Al2Te3 (aluminum telluride) in I4_1md by PET-OMat-S (machine-learned potential) -> formation enthalpy -0.4 eV per atom; vs experiment: Al2Te3 (phase not stated): formation enthalpy = -78 kcal/mol (298 K, combustion microbomb calorimetry)
InFe3Ir4O14 (indium iron iridium oxide) in R-3m by PET-OMat-S (machine-learned potential) (remark: not the ground state) -> average volume per atom 11 A^3/atom
TaNbCN in P3m1, neutral V_C (site 3 of 3), 48-atom cell, from the pure elements by r2SCAN+SOC (remark: doubtful: it includes the strain energy of another functional's geometry) -> formation enthalpy 1.2 eV
Ba2Au4AgSi3 (barium gold silver silicide) in P-4m2, neutral Ag_Au (site 2 of 3), 30-atom cell, from the pure elements by r2SCAN+SOC (remark: doubtful: it includes the strain energy of another functional's geometry) -> formation enthalpy 0.5 eV
Co6AlGe (cobalt aluminum germanide) in P4/mmm by DFT-r2SCAN -> DOS within ~0.4 eV of E_F 0.597 states/eV per atom, spin polarisation near the Fermi level -45.79 %, max. atomic spin moment m_s 1.895 μ_B
In3Ga2P4Sb in Cm, (010) surface, 6.2 Å film by r2SCAN+D3(BJ)-ATM -> electron affinity 4.6 eV
Sc8BiSb5 (scandium bismuth antimonide) in I-4, Sn_Sb (site 1 of 2), 1 in 10 by DFT-PBEsol -> DOS within ~0.4 eV of E_F 0.938 states/eV per atom
1T-PtS2, Fe_Pt, 1 in 9 by rVV10 (remark: doubtful: the moment doesn't fit the electron count, so bands are partly filled on this k-mesh) -> calculated energy of the lowest unoccupied state relative to the highest occupied state 0.000 eV
intermetallic CaAuInGa(110) surface in Cmc2_1, 4.2 Å film by MS1 (remark: doubtful) -> DOS within ~0.2 eV of E_F 0.803 states/eV per atom
intermetallic Mg6PtGa2 in P-62m by r2SCAN+D3(BJ) -> average volume per atom 19 A^3/atom
intermetallic TiNb2Ru3(11-20) surface in P-3m1, 8.8 Å film by r2SCAN+D3(BJ) -> surface energy 2.6 J/m²
Cs2IrPdO6 (cesium iridium palladium oxide) in P-3m1, neutral V_Cs, 30-atom cell by DFT-HSE06 (remark: not the ground state; doubtful: the run may have ended in a false, metastable or unconverged electronic or spin state) -> calculated energy of the lowest unoccupied state relative to the highest occupied state 0.000 eV
CaCdI4 (calcium cadmium iodide) in C2/m, Te_I (next to 1 Ca and 2 Cd), 1 in 24 by N12-SX -> calculated max. energy gap near E_F 1.640 eV, calculated energy of the lowest unoccupied state relative to the highest occupied state 1.139 eV, total spin magnetic moment of the cell 1 μ_B, max. atomic spin moment m_s 0.557 μ_B
TiSn2PtS8 (titanium tin platinum sulfide) in P2/m by r2SCAN+D3(BJ) -> lattice parameter along the a axis 6.229 angstrom, cell parameter along the b axis 3.568 angstrom, c 11.43 angstrom
intermetallic ScTi2Ru3(110) surface in P4/mmm, 8.7 Å film by DFT-r2SCAN -> work function 4.4 eV
intermetallic TiRhCoSn in F-43m by HISS (remark: not the ground state) -> magnetic moment per atom 0.5 μB per atom
Zn6Se5Te in P3m1, Cl_Se (site 1 of 5), 20% Cl by BEEF-vdW (remark: doubtful) -> total spin magnetic moment of the cell 0.265 μ_B, max. atomic spin moment m_s 0.079 μ_B
Ca4IrO6 in R-3c, Mn substituting for Ir, 1 in 4 by r2SCAN+rVV10 -> total spin magnetic moment of the cell 6 μ_B, max. atomic spin moment m_s 2.613 μ_B
SrMgCu2Ga2 in C2/m by DFT-HSE06 -> DOS within ~0.4 eV of E_F 0.324 states/eV per atom
PdNi3GeSi3 in R3, Au_Pd, 1 in 4 by r2SCAN+rVV10 -> substitution energy E_sub 2.2 eV
ZnSe (zinc selenide) in R3m, (11-20) face, 10.0 Å film by DFT-HSE06 -> average nearest-neighbor distance 2.419 angstrom, film thickness (nucleus to nucleus) 8.365 angstrom, closest atom–atom distance 2.375 angstrom
CaNi4Sb2 (calcium nickel antimonide) in I4/mcm, (100) face, 7.6 Å film by DFT-HSE06 -> DOS within ~0.2 eV of E_F 0.460 states/eV per atom
Ti4SiN3 in P6_3/mmc by DFT-r2SCAN -> formation enthalpy -1.6 eV per atom
intermetallic MgRuGa, film with its surfaces parallel to the (110) planes, about 14 Å thick, with In for the outermost Ga by DFT-HSE06 -> DOS within ~0.2 eV of E_F 0.362 states/eV per atom
SrTa4O11 in P6322, Ag substituting for Ta (site 1 of 2), 1 in 8 by DFT-HSE06 -> substitution energy E_sub 14.9 eV
intermetallic MnGa in R-3m, vanadium dopant on a Mn site (site 1 of 3), 1 in 13 by DFT-r2SCAN (remark: doubtful) -> DOS within ~0.4 eV of E_F 0.571 states/eV per atom, spin polarisation near the Fermi level -40.56 %, total spin magnetic moment of the cell 35.25 μ_B, max. atomic spin moment m_s 3.360 μ_B
intermetallic TaCr2 in Fd-3m, Nb_Cr, 1 in 16 by HSEsol -> DOS within ~0.4 eV of E_F 0.538 states/eV per atom
ReO3-type CaZrF6(001) surface, 12.8 Å film by DFT (LDA) -> electron affinity 3.3 eV
Ba3SrSi6 (barium strontium silicide) in Amm2 by DFT-r2SCAN -> mean separation ⟨d⟩ between barium and its 7 closest neighbors 3.441 angstrom
intermetallic Ca3NiGa3 in P-1, Na_Ca (next to 6 Ga and 2 Ni), 1 in 12 by DFT-r2SCAN -> lattice parameter along the a axis 4.195 angstrom, cell parameter along the b axis 5.913 angstrom, c 13.94 angstrom, mean dopant-site bond length (CN = 8) 3.163 angstrom, volume change per atom -0.527 %
Sn3Te in P4/mmm by DFT-r2SCAN -> DOS within ~0.4 eV of E_F 0.411 states/eV per atom
InAl4As4Sb(11-20) surface in R3m, 4.1 Å film by DFT-HSE06 -> calculated E_gap 2.4 eV